First-principles data

We ran PBEsol on phosphorus substituted for scandium at the symmetrical Σ11 (113)[1-10] tilt boundary in Al3Sc with the L1_2 structure (one impurity atom per 1.11 nm²) (remark: not checked against measurements; the solute relaxes over 1 Å off that site) and found that its segregation energy at the most stable site, relative to a substitutional site in bulk Al3Sc (negative = favorable segregation) is -1.35 eV.